Calculated properties

The Y–F complex (Y_Hf–F_O) in HfZrO₄ (Pc, no. 7) (polar orthorhombic phase, Hf and Zr in alternate (001) planes, charge -1, spin 1/2, on the O site with 1 Hf and 2 Zr at a mean 2.11 Å, about C1 symmetry, nucleus: Hf with 7 O at 2.06 to 2.23 Å, 3.39 Å from the atom with the most spin) was studied in PBEsol on HSE06 geometries (remark: this charge is never the stable one), where its spin-up minus spin-down electron count in the atom's Voronoi cell equals 0.023 electrons.
Within PBEsol on HSE06 geometries, the O–Ti complex (Oᵢ–Ti_Hf) in HfO₂ (Pca2₁, no. 29) (charge +1, spin 1/2, about C1 symmetry, nucleus: Hf with 7 O at 2.03 to 2.25 Å, 4.61 Å from the atom with the most spin) (remark: this charge is never the stable one; the electron may be partly the host's own) is found to have a spin-up minus spin-down electron count in the atom's Voronoi cell of 0.002 electrons.
C on Si's site next to Sc on Si's site in 4H-SiC (P63mc) (4H polytype, charge 0, spin 1/2, on the hexagonal site of Si and the quasi-cubic site of Si, about Cs symmetry, nucleus: Si with 4 C at 1.87 to 1.89 Å, 1.87 Å from the atom with the most spin) was studied in DD-PBE0 on HSE06 geometries, where its spin-up minus spin-down electron count in the atom's Voronoi cell equals 0.008 electrons.
Within r2SCAN on HSE06 geometries, Au on C's site in C (Fd-3m) (charge +2, spin 1/2, about C3v symmetry, nucleus: C with 4 C at 1.50 to 1.56 Å and 1 Au at 2.54 Å, 1.5 Å from the atom with the most spin, mean of 3 alike) is found to have a spin-up minus spin-down electron count in the atom's Voronoi cell of 0.000 electrons.
Within DD-PBE0 on HSE06 geometries, the Te–Au complex (Te_Si–Au_Si) in diamond cubic Si (Fd-3m, no. 227) (charge 0, spin 1/2, about Cs symmetry, nucleus: Si with 4 Si at 2.32 to 2.36 Å, 3.84 Å from the atom with the most spin, mean of 2 alike) is found to have a spin-up minus spin-down electron count in the atom's Voronoi cell of 0.019 electrons.
Within DD-PBE0 on HSE06 geometries, a substitutional Fe impurity at the Hf site (Fe_Hf) in HfSiO₄ (I4₁/amd, no. 141) (charge -2, spin 2, about D2d symmetry, nucleus: Fe with 8 O at 2.16 to 2.39 Å, part of the defect and with the most spin) is found to have a spin-up minus spin-down electron count in the atom's Voronoi cell of 3.775 electrons.
Within hybrid DFT (HSE06), the Te–Si complex (Te_P–Si_Ga) in cubic GaP (charge +1, spin 1/2, about C3v symmetry, nucleus: Ga with 4 P at 2.35 to 2.39 Å, 3.93 Å from the atom with the most spin, mean of 6 alike) (remark: this charge is never the stable one) is found to have a spin-up minus spin-down electron count in the atom's Voronoi cell of 0.017 electrons, a net s-electron spin within the atom's projector augmented-wave sphere of 0.003 electrons, a p contribution to the site's PAW-sphere spin magnetisation of 0.008 electrons and a d contribution to the site's PAW-sphere spin magnetisation of 0.002 electrons.
The N–Hf complex (N_O–Hf_Y) in C-type Y₂O₃ (charge +1, spin 1/2, on the Y site with 6 O at a mean 2.28 Å, about C1 symmetry, nucleus: Hf with 5 O at 2.10 to 2.18 Å and 1 N at 2.14 Å, part of the defect, 2.14 Å from the atom with the most spin) was studied in DD-PBE0 on HSE06 geometries, where its spin-up minus spin-down electron count in the atom's Voronoi cell equals -0.016 electrons.
Ge on Si's site next to Mg on Si's site in alpha-quartz SiO2 (P3221) (charge -1, spin 1/2, about C1 symmetry, nucleus: Si with 4 O at 1.61 to 1.62 Å, 5.78 Å from the atom with the most spin) was studied in hybrid DFT (HSE06) (remark: HSE06, which gave the structure, may spread the hole too far), where its spin-up minus spin-down electron count in the atom's Voronoi cell equals 0.000 electrons.
Within DD-PBE0 on HSE06 geometries, the S–Fe complex (S_N–Fe_Ga) in α-GaN (charge 0, spin 2, about Cs symmetry, nucleus: Fe with 3 N at 1.97 to 2.05 Å and 1 S at 2.29 Å, part of the defect and with the most spin) is found to have a spin-up minus spin-down electron count in the atom's Voronoi cell of 3.531 electrons.